{"formula": "MoPt6Ni5", "case": "(001) film, about 11 Å thick ({110} on the underlying tetragonal axes)", "xc": "LDA", "net magnetization [μB per atom]": 0.18}
{"formula": "barium vanadium fluoride (BaV2F6)", "sg": "P-31m", "case": "(11-20) face, 5.5 Å thick", "xc": "r2SCAN", "remark": "not the ground state", "net magnetization [μB per atom]": 0.67}